Calculated properties

formula; symmetry; method; result
rhombohedral K₄La₃PuS₈; R3̄m, No. 166; r2SCAN+rVV10; "Pu–S nearest-neighbor distance 2.84 angstrom; La–S nearest-neighbor distance 2.90 angstrom; K–S nearest-neighbor distance 3.21 angstrom"
orthorhombic Mg₂Rh₃Si; Cmmm, No. 65; DFT (r2SCAN); "Rh–Si nearest-neighbor distance 2.49 angstrom; Mg–Rh nearest-neighbor distance 2.57 angstrom"
triclinic InICl₂; P1̄, No. 2; r2SCAN+rVV10; "In–Cl nearest-neighbor distance 2.55 angstrom; In–I nearest-neighbor distance 2.87 angstrom"
cubic Nb₆RuPd; Pm3̄, No. 200; DFT (r2SCAN); "shortest Nb–Nb distance 2.55 angstrom; Nb–Ru nearest-neighbor distance 2.88 angstrom; Nb–Pd nearest-neighbor distance 2.89 angstrom"
monoclinic zinc molybdate (ZnMoO₄); C2/m, No. 12; DFT (r2SCAN); "Mo–O nearest-neighbor distance 1.74 angstrom; Zn–O nearest-neighbor distance 2.02 angstrom"
Fe2Zn; I41/amd; DFT (r2SCAN); "shortest Fe–Fe distance 2.56 angstrom; Fe–Zn nearest-neighbor distance 2.57 angstrom"
rhombohedral Mg₂InNpO₆; R3, No. 146; DFT (r2SCAN); "Mg–O nearest-neighbor distance 2.03 angstrom; In–O nearest-neighbor distance 2.14 angstrom; Np–O nearest-neighbor distance 2.14 angstrom"
monoclinic Nb₂CoIrSn₂; Pm, No. 6; DFT (r2SCAN); "Nb–Co nearest-neighbor distance 2.53 angstrom; Co–Sn nearest-neighbor distance 2.56 angstrom; Nb–Ir nearest-neighbor distance 2.64 angstrom; Ir–Sn nearest-neighbor distance 2.66 angstrom"
tetragonal NiCoTeO₆; P4₂nm, No. 102; r2SCAN+U; "Co–O nearest-neighbor distance 1.89 angstrom; Te–O nearest-neighbor distance 1.93 angstrom; Ni–O nearest-neighbor distance 1.97 angstrom"
cubic ScHfFe₂; Fm3̄m, No. 225; DFT (r2SCAN); "Hf–Fe nearest-neighbor distance 2.75 angstrom; Sc–Fe nearest-neighbor distance 2.75 angstrom"
monoclinic Co₂O(PO₄); C2/c, No. 15; r2SCAN+U; "P–O nearest-neighbor distance 1.53 angstrom; Co–O nearest-neighbor distance 1.92 angstrom"
monoclinic Ag₃Ni₂RhO₆; C2/m, No. 12; r2SCAN+U; "Rh–O nearest-neighbor distance 1.99 angstrom; Ni–O nearest-neighbor distance 2.02 angstrom; Ag–O nearest-neighbor distance 2.07 angstrom"
monoclinic SrAu₉Zn₃; C2/m, No. 12; DFT (r2SCAN); "Au–Zn nearest-neighbor distance 2.60 angstrom; Sr–Au nearest-neighbor distance 3.24 angstrom"
monoclinic HgTcO₄Cl; C2/m, No. 12; r2SCAN+rVV10; "Tc–O nearest-neighbor distance 1.70 angstrom; Hg–O nearest-neighbor distance 2.10 angstrom; Hg–Cl nearest-neighbor distance 2.32 angstrom"
monoclinic Mg₃AgAu₆; P2₁/m, No. 11; DFT (r2SCAN); "Mg–Au nearest-neighbor distance 2.77 angstrom; Ag–Au nearest-neighbor distance 2.84 angstrom; shortest Au–Au distance 2.86 angstrom"
LaZr2Zn; P4mm; DFT (r2SCAN); "Zr–Zn nearest-neighbor distance 2.91 angstrom; shortest Zr–Zr distance 3.13 angstrom; La–Zn nearest-neighbor distance 3.24 angstrom"
rhombohedral Ba₁₂P₆N; R3̄, No. 148; r2SCAN+rVV10; "Ba–N nearest-neighbor distance 2.82 angstrom; Ba–P nearest-neighbor distance 3.14 angstrom"
hexagonal Sc₃IrAl₃Si₂; P6̄2m, No. 189; DFT (r2SCAN); "Al–Si nearest-neighbor distance 2.57 angstrom; Ir–Al nearest-neighbor distance 2.57 angstrom; Sc–Ir nearest-neighbor distance 2.76 angstrom"
Ba5SrAu5; C2/m; DFT (r2SCAN); "Sr–Au nearest-neighbor distance 3.21 angstrom; Ba–Au nearest-neighbor distance 3.26 angstrom"
monoclinic MnTi₂O₅; C2/c, No. 15; r2SCAN+U; "Ti–O nearest-neighbor distance 1.82 angstrom; Mn–O nearest-neighbor distance 2.14 angstrom"
monoclinic Mo₅Cr₁₁; Pm, No. 6; DFT (r2SCAN); "shortest Cr–Cr distance 2.59 angstrom; Mo–Cr nearest-neighbor distance 2.61 angstrom"
monoclinic Ca₂AuGa; P2₁/m, No. 11; DFT (r2SCAN); "Au–Ga nearest-neighbor distance 2.63 angstrom; Ca–Ga nearest-neighbor distance 3.13 angstrom; Ca–Au nearest-neighbor distance 3.17 angstrom"
orthorhombic Dy₅Pd₂In₄; Pbam, No. 55; DFT (r2SCAN); "Dy–Pd nearest-neighbor distance 2.83 angstrom; Pd–In nearest-neighbor distance 2.93 angstrom; Dy–In nearest-neighbor distance 3.20 angstrom"
orthorhombic Nb₁₂Sn₃Bi; Pmmm, No. 47; DFT (r2SCAN); "shortest Nb–Nb distance 2.59 angstrom; Nb–Sn nearest-neighbor distance 2.94 angstrom; Nb–Bi nearest-neighbor distance 2.98 angstrom"